DFT results

With r2SCAN+U, we obtain for brownmillerite-type Ca2MnGaO5 (space group Ima2) a volumetric mass density of 4.29 g/cc, an energy relative to the most stable decomposition products of -4 meV per atom and a Fermi-level density of states of 0.06 per eV per atom.